{"compound": "ScSbSe", "space_group": "P4/nmm", "system": "uniaxial strain ε = +1.5% along [001]", "method": "HISS+SOC", "cell volume per atom [A^3/atom]": 24.3}
{"compound": "HfAu5", "space_group": "P-62m", "method": "rev-vdW-DF2", "cell volume per atom [A^3/atom]": 17.8}